Calculated properties

crystal  space group  system  functional  remark  result
ordered W0.75Mo0.25Ge0.25Si1.75  Pm  biaxially strained by -3% in the (010) plane  r2SCAN  -  lattice parameter a 4.402 angstrom; unit-cell parameter b 4.611 angstrom; c lattice constant 7.653 angstrom; density ρ 9.799 g cm⁻³; mean nearest-neighbour distance 2.520 angstrom; minimum first-shell distance around Ge 2.548 angstrom
titanium(IV) oxide  Pnma  biaxially strained by +3% in the (001) plane  Buckingham (force field)  doubtful: it relaxed to a cell whose proportions differ from the given one's by over 8%  strain energy per atom 10.96 meV/atom; average in-plane stress (tensile positive) 3.412 GPa
ordered Hf0.75Zr0.25O2  P-4m2  -  revPBE  doubtful: it includes the strain energy of another functional's geometry  enthalpy of formation -3.25 eV per atom
C2 N5 Nb6 W1  P3m1  -  AM05  doubtful: it includes the strain energy of another functional's geometry  enthalpy of formation -0.87 eV per atom
cadmium tin diphosphide  P3m1  uniaxially strained by +0.5% along [11-20]  PBEsol  -  N(E) within ~0.2 eV of E_F 0.164 states/eV per atom; average Fermi velocity 2.925 10⁵ m/s; strain energy per atom 0.075 meV/atom; uniaxial normal stress (compression negative) 0.253 GPa
ordered AgI0.5Br0.5  P4/mmm  -  PBE  -  volume per atom 26.0 A^3/atom
Bi1 Lu1 Sb1  C2  -  SevenNet-0 (machine-learned potential)  -  enthalpy of formation -0.53 eV per atom
As1 Ga3 N2 Sb2  Cm  -  MACE-MPA-0 (machine-learned potential)  -  volume per atom 19.9 A^3/atom